First-principles data

According to HSE06, Ca2In2O5 [Ima2] has a calculated band-gap energy of 2.4 eV.
At the r2SCAN level, Pd14AgSb [P4/mmm] shows a calculated band-gap energy of 0.0 eV.
At the HSE06 level, NiCo2Te4 [C2/m] shows a calculated band-gap energy of 0.0 eV.
According to r2SCAN, Li4Pa3S8 [C2] has a calculated band-gap energy of 0.6 eV.
According to r2SCAN, CaRhPdGa2 [I-4m2] has a calculated band-gap energy of 0.0 eV.
At the HSE06 level, AsTeSe3 [P21/m] shows a calculated band-gap energy of 0.0 eV.
At the HSE06 level, Na3Ni2GaO6 [C2/m] shows a calculated band-gap energy of 2.3 eV.
According to HSE06, Rb2NaInSb2 [Ibam] has a calculated band-gap energy of 1.3 eV.
At the HSE06 level, C7H10O6 [P21] shows a calculated band-gap energy of 6.3 eV.
According to r2SCAN, Yb3Cu4Ge4 [Immm] has a calculated band-gap energy of 0.0 eV.
At the HSE06 level, Cr3Se2S2 [C2/m] shows a calculated band-gap energy of 0.0 eV.
According to r2SCAN+rVV10, C17H14O5S [P-1] has a calculated band-gap energy of 3.0 eV.
According to HSE06, CrTiTe4 [P2/m] has a calculated band-gap energy of 0.0 eV.
At the HSE06 level, Ba2PdAs3 [Fmmm] shows a calculated band-gap energy of 0.0 eV.
According to HSE06, TlNbWO6 [Imma] has a calculated band-gap energy of 4.2 eV.
At the HSE06 level, Pr3RuI3 [P21/m] (remark: 4f levels left out) shows a calculated band-gap energy of 0.2 eV.
According to HSE06, YSc2As3 [P-3m1] has a calculated band-gap energy of 0.0 eV.
According to HSE06, CsTlB2Cl8 [R-3] has a calculated band-gap energy of 6.0 eV.
According to r2SCAN+U, Na2MnGa2O6 [C2/m] has a calculated band-gap energy of 3.0 eV.
According to HSE06, C4H8Cl2CuN2O4 [C2/c] has a calculated band-gap energy of 3.2 eV.
According to r2SCAN, CsSrH2F [P4/mmm] has a calculated band-gap energy of 3.2 eV.
According to HSE06, TlPmGeS4 [P21/m] (remark: 4f levels left out) has a calculated band-gap energy of 2.9 eV.
At the r2SCAN level, Hf2RhIrAs2 [Pm] shows a calculated band-gap energy of 0.2 eV.
At the GW (G₀W₀@r2SCAN) level, InSbS [Cm] shows a calculated band-gap energy of 1.4 eV.